compound	space group	functional	formation energy [eV per atom]
Ca$_4$C$_3$	I$\bar{4}$m2	r2SCAN meta-GGA	0.1
ZrAl$_2$O$_5$	Pbam	r2SCAN meta-GGA	-3.3